First-principles data

H-covered Si(100)-(2×1) at 1 ML (one H per dimer atom), reaction Si-H* + Sb(NMe2)3 → Si-Sb(NMe2)2* + HNMe2 (ligand exchange on a hydrogen-ended surface), 1.18 nm² slab cell
functional: RPBE//r2SCAN+rVV10
remark: not checked against measurements; includes a rearrangement after desorption
desorption energy of the gaseous product: -0.91 eV

adsorbate-free GaSb(110), etch step *Ga + *SbH2 + HCl(g) → *Ga-Cl + SbH3(g) (HCl turning SbH2 into SbH3; once the site has reacted with 2 HCl), periodic slab with a lateral area of 1.58 nm²
functional: rev-vdW-DF2//r2SCAN+rVV10
remark: not checked against measurements; a better way to the gas may need less
desorption energy of the gaseous product: 0.66 eV